PBEsol, with independent particles gives Au6NaCs8 (R-3) (gap: HSE06) a thickness giving an optical density (OD) of 3 at a wavelength of 193 nm of 134 nm, a thin-film refractive index (n) at λ = 193 nm of 1.16 and a k (film, λ = 193 nm) of 0.82.
r2SCAN with the gap of VASP's r2SCAN, with independent particles predicts that ordered Mg0.5Cd0.5SiAs2 (I-4) (gap: own) has a thickness giving an optical density (OD) of 3 at a wavelength of 193 nm of 45 nm, a thin-film refractive index (n) at λ = 193 nm of 1.53 and a k (film, λ = 193 nm) of 2.39.
r2SCAN, with independent particles predicts that CuCo4Ti3 (R-3m) (gap: HSE06) has a thickness giving an optical density (OD) of 3 at a wavelength of 193 nm of 51 nm, a thin-film refractive index (n) at λ = 193 nm of 0.94 and a k (film, λ = 193 nm) of 2.23.
r2SCAN+D4, with independent particles predicts that ZnAl2 (P-3m1) (gap: HSE06) has a thickness giving an optical density (OD) of 3 at a wavelength of 193 nm of 55 nm, a thin-film refractive index (n) at λ = 193 nm of 0.17 and a k (film, λ = 193 nm) of 2.19.
r2SCAN+rVV10, with independent particles gives Bi2CrTi4 (I4/mcm) (gap: HSE06) a thickness giving an optical density (OD) of 3 at a wavelength of 193 nm of 47 nm, a thin-film refractive index (n) at λ = 193 nm of 1.23 and a k (film, λ = 193 nm) of 2.34.